Calculated properties

## H4GaNF4 (I4/mcm)
r²SCAN+rVV10 results
remark: doubtful: it includes the strain energy of another functional's geometry
ΔH_f: -1.77 eV/atom

## InScN2 (P3m1), at 9 GPa
DFT (PBEsol) results
lattice constant a: 3.663 Å
c: 4.562 Å
calculated density: 5.884 g cm⁻³
average nearest-neighbour interatomic distance: 2.115 Å
minimum distance from N to its nearest neighbors: 2.115 Å
distance from nitrogen to the furthest atom in its first coordination sphere: 2.280 Å

## InScO3 (P2/m)
DFT (PBE) results
computed direct band gap: 1.399 eV

## Zr5TiN6 (Pmmm), -3% biaxial strain in the (001) plane
rSCAN results
DOS within ~0.4 eV of E_F: 0.329 states/eV per atom

## Ag2ZnSiH8 (P3m1)
r2SCAN meta-GGA results
DOS within ~0.4 eV of E_F: 0.126 states/eV per atom

## CaMg2N2 (P-3m1)
WC results
cell volume per atom: 13.2 A^3/atom

## AlN, on the lattice of WN
HSE06 hybrid DFT results
computed direct band gap: 2.640 eV
measured: unstrained AlN (P63mc): band gap = 6.23 eV (300 K)

## SnO2 (C2), +2% biaxial strain in the (001) plane, other dimensions held
DFT (PBEsol) results
strain energy: 2.135 meV/atom
mean biaxial stress (tension positive): 0.863 GPa

## Ga3AlAs4 (Cm), Cm order with 46% unlike pairs
PET-OMat-S (machine-learned potential) results
energy relative to the Pm ordering: 0.185 meV/atom

## MgSnN2 (R3m), at 2.5 GPa
DFT (PBE) results
relative volume change: -2.082 %

## BaCdAsF (P4/nmm), +1% uniaxial strain along [001]
DFT (PBEsol) results
remark: doubtful
mean electronic dielectric constant ε_∞: 8.548
static refractive index n(0) averaged over directions: 2.924

## cubic Laves phase NbCr2, +2% biaxial strain in the (111) plane
r2SCAN meta-GGA results
DOS within ~0.2 eV of E_F: 0.919 states/eV per atom

## RuRh (R-3m)
DFT (PBE) results
calculated density: 12.16 g cm⁻³
average nearest-neighbour interatomic distance: 2.697 Å
lattice constant a: 2.697 Å
c: 13.26 Å
minimum distance from Rh to any other atom: 2.697 Å

## 2H-SiC
GFN1-xTB (tight binding) results
energy difference ΔE with respect to the R3m phase: 25.82 meV/atom

## MgGeN2 (P3m1), at 12 GPa
DFT (PBEsol) results
lattice constant a: 3.132 Å
c: 5.241 Å
calculated density: 4.662 g cm⁻³
average nearest-neighbour interatomic distance: 1.841 Å
average first-shell bond length around the Ge site: 1.737 Å
measured: MgGeN2 (Pna21) at ambient pressure: density = 4.41 g/cm³ (X-ray density, X-ray powder diffraction)

## CoIr2NiSi4 (Pm), at 4 GPa
MACE-MPA-0 (machine-learned potential) results
cell volume per atom: 13.0 A^3/atom

## Ta3SnS6 (P6_3/mcm)
CHGNet 0.3.0 (machine-learned potential) results
cell volume per atom: 21.3 A^3/atom

## AsGaSe2Te (Cm)
optB88-vdW results
remark: doubtful: so small a gap may close between the k-points
computed E_gap: 0.04 eV

## Pt2Al3 (P-3m1)
MACE-MPA-0 (machine-learned potential) results
remark: without LO-TO splitting
top zone-centre optical mode: 335 cm-1

## Ba3TiO5 (I4/mcm), at 4 GPa
DFT (PBEsol) results
remark: doubtful
directional harmonic mean hole mass ⟨1/m_h*⟩⁻¹: 1.281 mₑ

## Mg7SeTe6 (R-3m), +2.4% biaxial strain in the (0001) plane
DFT (PBE) results
lattice constant a: 4.279 Å
c: 70.56 Å
calculated density: 4.517 g cm⁻³
average nearest-neighbour interatomic distance: 2.980 Å
minimum distance from Se to its nearest neighbors: 2.892 Å
distance from selenium to the furthest atom in its first coordination sphere: 2.892 Å

## In2SSe2 (P-3m1)
r²SCAN+D3(BJ) results
remark: doubtful
directional harmonic mean hole mass ⟨1/m_h*⟩⁻¹: 0.376 mₑ

## SnGe7 (P-43m), on the lattice of SnSi7
DFT (PBE) results
isotropic aggregate V_P: 5.189 km s⁻¹
isotropic aggregate V_S: 2.708 km s⁻¹
Debye temperature from elastic constants: 321.4 K

## beta-SnSe, -3% uniaxial strain along [100], other dimensions held
rev-vdW-DF2 results
average nearest-neighbour interatomic distance: 2.753 Å
minimum distance from Se to its nearest neighbors: 2.753 Å
distance from selenium to the furthest atom in its first coordination sphere: 2.983 Å

## Zn4Sn2SiGeN8 (P1)
PW91 results
directional harmonic mean hole mass ⟨1/m_h*⟩⁻¹: 0.452 mₑ

## WMoS3Se (P3m1)
DFT-LDA results
computed E_gap: 0.70 eV

## SnPbGe2 (Pmm2)
DFT (PBEsol) results
calculated density: 8.190 g cm⁻³
average nearest-neighbour interatomic distance: 2.837 Å
lattice constant a: 5.446 Å
unit cell dimension b: 5.573 Å
c: 3.147 Å
mean Pb-site bond distance (CN = 6): 3.049 Å

## Mg2Zn4S3Te3 (P3m1)
PBE0@PBE results
computed E_gap: 2.23 eV

## Bi2Al2As3Br3, 2D sheet
HSE06 hybrid DFT results
remark: doubtful
EA: 4.08 eV

## PbSiGe2 (P-4m2)
r2SCAN meta-GGA results
remark: doubtful
DOS within ~0.2 eV of E_F: 0.055 states/eV per atom

## Co3SeSn2S (R3m)
RPBE results
remark: doubtful: it includes the strain energy of another functional's geometry
ΔH_f: -0.15 eV/atom

## WCr3N4 (P-6m2), -0.8% biaxial strain in the (11-20) plane
DFT (PBE) results
remark: doubtful
lattice constant a: 2.758 Å
c: 10.47 Å
calculated density: 9.471 g cm⁻³
average nearest-neighbour interatomic distance: 2.047 Å
minimum distance from W to its nearest neighbors: 2.107 Å
distance from tungsten to the furthest atom in its first coordination sphere: 2.115 Å